DFT results

Task: estimate the r2SCAN ΔSCF on r2SCAN+rVV10 geometries result for a Si atom (in C4H13N2Si; bonded to H and 2 N, and to O of the surface) of the adsorbed product of the step SiH(NMe2)3 → SiH(NMe2)2* + NMe2* on bare m-HfO2(-111) surface (coverage 0.76 per nm²) (remark: not checked against measurements; the product may have lower forms).
Answer: Si 2p3/2 XPS binding-energy shift relative to Si bonded to H and 3 N in SiH(NMe2)3 vapour 1.37 eV, initial-state part of the Si 2p3/2 shift (relative to Si bonded to H and 3 N in gaseous SiH(NMe2)3) 2.44 eV and final-state (screening) part of the Si 2p3/2 shift (relative to Si bonded to H and 3 N in gaseous SiH(NMe2)3) -1.07 eV